compound; system; functional; remark; result
SF4 adsorbate on the clean (110) surface of molybdenum; intact molecule, surface coverage 0.89 nm^-2; r²SCAN+rVV10; at best metastable, as a reacted form is lower in r2SCAN+rVV10; "net Bader charge on the adsorbate -0.08 e; work function change on adsorption -0.76 eV"
CCH2CH2C adsorbed on the Ir (111) facet; -; rev-vdW-DF2; -; "net Bader charge on the adsorbate -0.47 e; work function change on adsorption (one adsorbate per 1.03 nm²) -0.77 eV; highest harmonic wavenumber of the adsorbate 2982 cm-1"
pyridine adsorbed on bare anatase TiO2(101); intact molecule, surface coverage 0.86 nm^-2; r²SCAN+rVV10; -; "net Bader charge on the adsorbate 0.10 e; vacuum level shift on adsorption -1.19 eV"
HCHO adsorbed on fluorinated α-Al2O3(0001), with 15.3 bridging F per nm²; coverage 0.73 per nm², intact; r²SCAN+rVV10; -; "net Bader charge on the adsorbate 0.01 e; vacuum level shift on adsorption -0.27 eV"
SiCl adsorbed on Rh(111) with a precoverage of 7.9 CO nm⁻²; slab area 1.01 × 10⁻¹⁴ cm² per cell; rev-vdW-DF2; -; "net Bader charge on the adsorbate 0.95 e; work function change on adsorption -0.49 eV; highest harmonic wavenumber of the adsorbate 639 cm-1"
Si0.5Ge0.5(100)-(2×1) with Cl-capped dimers (one Cl per dimer atom) and adsorbed HBr; intact molecule, surface coverage 0.82 nm^-2; r²SCAN+rVV10; one random arrangement of the alloy; "net Bader charge on the adsorbate 0.00 e; vacuum level shift on adsorption 0.21 eV"
N,N'-diisopropylacetamidine adsorbed on α-cristobalite SiO2(101) with 4.9 single silanols per nm²; intact molecule, surface coverage 0.61 nm^-2; r²SCAN+rVV10; -; "net Bader charge on the adsorbate 0.13 e; vacuum level shift on adsorption -0.99 eV"
atomic O on the hydroxylated (001) face of monoclinic ZrO2, 7.5 bridging OH per nm²; at an adsorbate coverage of 0.93 per square nanometre; r²SCAN+rVV10; a bond of the surface opens; "net Bader charge on the adsorbate -0.71 e; vacuum level shift on adsorption 0.01 eV; magnitude of the adsorbate's Hirshfeld spin moment 0.00 μB"
cyclo-[C(C(C)(CH))CHCHC(CH2)CHCH] on Ru(0001); -; rev-vdW-DF2; -; "net Bader charge on the adsorbate -1.26 e; work function change on adsorption (one adsorbate per 1.59 nm²) -0.68 eV; highest harmonic wavenumber of the adsorbate 3086 cm-1"
TiCl2(ads) on the mixed Si–Ti termination of C54-TiSi2(131) (unit cell edges a < b < c); -; rev-vdW-DF2; -; "net Bader charge on the adsorbate 0.00 e; work function change on adsorption (one adsorbate per 1.11 nm²) 0.12 eV; highest harmonic wavenumber of the adsorbate 348 cm-1"
SiH(NMe2)3 adsorbed on Ge(100)-(2×1), with one Cl on each dimer atom; intact molecule, surface coverage 0.78 nm^-2; r²SCAN+rVV10; the gap nearly closes, so it's sensitive to the cell and method; "net Bader charge on the adsorbate 0.07 e; vacuum level shift on adsorption -0.13 eV"
cyclo[C(CCH2)CCCHCH] adsorbed on Ni/Si-terminated NiSi(111); -; rev-vdW-DF2; -; "net Bader charge on the adsorbate -2.47 e; work function change on adsorption (one adsorbate per 1.16 nm²) -0.47 eV; highest harmonic wavenumber of the adsorbate 3122 cm-1"
C2H4 on fluorinated m-HfO2(001) (7.6 bridging F/nm²); intact molecule, surface coverage 0.95 nm^-2; r²SCAN+rVV10; "one of several forms of this termination; the surface is metastable, as it has a lower form"; "net Bader charge on the adsorbate 0.07 e; vacuum level shift on adsorption -0.45 eV"
W(CO)6 adsorbed on a β-Si3N4(0001) surface terminated with 6.0 OH nm⁻² and 6.0 NH nm⁻²; intact molecule, surface coverage 0.67 nm^-2; r²SCAN+rVV10; the surface is metastable, as it has a lower form; "net Bader charge on the adsorbate -0.01 e; vacuum level shift on adsorption -0.16 eV"
SiHCl3 on p(2×1)-O/W(110), 0.5 ML O in threefold hollows; intact molecule, surface coverage 0.88 nm^-2; r²SCAN+rVV10; at best metastable, as a reacted form is lower in r2SCAN+rVV10; "net Bader charge on the adsorbate 0.01 e; work function change on adsorption -0.26 eV"
CoCp(CO)2 adsorbed on bare rutile SnO2(110); intact molecule, surface coverage 0.78 nm^-2; r²SCAN+rVV10; -; "net Bader charge on the adsorbate 0.49 e; vacuum level shift on adsorption -0.99 eV"
atomic C adsorbed on Ru/Si-terminated CsCl-type RuSi(110); -; rev-vdW-DF2; -; "net Bader charge on the adsorbate -1.91 e; work function change on adsorption (one adsorbate per 0.97 nm²) -0.03 eV; highest harmonic wavenumber of the adsorbate 859 cm-1"
Me2O adsorbed on bare Cu(111); intact molecule, surface coverage 1.14 nm^-2; r²SCAN+rVV10; -; "net Bader charge on the adsorbate -0.01 e; work function change on adsorption -1.01 eV"
Al(CH3)F adsorbed on Al-terminated Al3Ti(110); -; rev-vdW-DF2; -; "net Bader charge on the adsorbate -0.53 e; work function change on adsorption (one adsorbate per 1.4 nm²) 0.04 eV; highest harmonic wavenumber of the adsorbate 3007 cm-1"
SiH2* on the Si-terminated hexagonal MoSi2(10-11) surface; -; rev-vdW-DF2; some starts fell apart, so it may be short-lived; "net Bader charge on the adsorbate -0.18 e; work function change on adsorption (one adsorbate per 1.07 nm²) -0.21 eV; highest harmonic wavenumber of the adsorbate 2114 cm-1"
SiH2OC(CH3)(CHC(CH3)(O))/NiSi2(111) (Si-terminated); -; rev-vdW-DF2; -; "net Bader charge on the adsorbate -1.14 e; work function change on adsorption (one adsorbate per 1.15 nm²) -0.35 eV; highest harmonic wavenumber of the adsorbate 3060 cm-1"
SiI3 adsorbate on the Si/Ti-terminated Ti5Si3(0001) facet; -; rev-vdW-DF2; "the program warned about an electronic state; some starts fell apart, so it may be short-lived"; "net Bader charge on the adsorbate -0.90 e; work function change on adsorption (one adsorbate per 1.44 nm²) -0.03 eV; highest harmonic wavenumber of the adsorbate 298 cm-1"
AlMe3 adsorbed on hydroxylated MgO(111), with 13.1 bridging OH per nm²; intact molecule, surface coverage 1.09 nm^-2; r²SCAN+rVV10; -; "net Bader charge on the adsorbate 0.02 e; vacuum level shift on adsorption 1.96 eV"
dimethylaluminium chloride adsorbed on adsorbate-free InAs(110); intact molecule, surface coverage 0.64 nm^-2; r²SCAN+rVV10; -; "net Bader charge on the adsorbate 0.01 e; vacuum level shift on adsorption 0.09 eV"